DFT results

- CaRh$_{2}$In$_{5}$ in Immm, no. 71: r2SCAN lightness (L*) 82, a* (CIELAB colour) -1, CIE b* 13, C* value in CIELAB color space 13
- CaLa$_{3}$Ru in Pmmm, no. 47: r2SCAN lightness (L*) 77, a* (CIELAB colour) 0.00, CIE b* 3, C* value in CIELAB color space 3
- HfTiRuRh in P4mm: r2SCAN lightness (L*) 74, a* (CIELAB colour) -1, CIE b* -2, C* value in CIELAB color space 2
- VRh$_{4}$Pt$_{2}$ in C2/m, no. 12: r2SCAN lightness (L*) 90, a* (CIELAB colour) 1, CIE b* 1, C* value in CIELAB color space 2
- LaYGaSi in Amm2, no. 38: r2SCAN lightness (L*) 73, a* (CIELAB colour) 2, CIE b* -2, C* value in CIELAB color space 3
- Pd4Au3Zn2 in C2/m: r2SCAN lightness (L*) 80, a* (CIELAB colour) 1, CIE b* 5, C* value in CIELAB color space 5
- Pd$_{3}$Pt$_{2}$Sb in Cmmm, no. 65: r2SCAN lightness (L*) 82, a* (CIELAB colour) 0.00, CIE b* 4, C* value in CIELAB color space 4
- Ca$_{2}$MgRh$_{3}$ in P6$_{3}$/mmc, no. 194: r2SCAN lightness (L*) 82, a* (CIELAB colour) -2, CIE b* 6, C* value in CIELAB color space 7